PBEsol on HSE06 geometries gives Be on B's site next to a vacancy of N in h-BN [P63/mmc] (at the measured lattice, charge -1, spin 1/2, about C2v symmetry, nucleus: Be with 2 N at 1.58 Å, part of the defect, 2.23 Å from the atom with the most spin) (remark: the sign means little, as η is near 1) a quadrupole coupling eQVzz/h of ⁹Be of 1.75 MHz.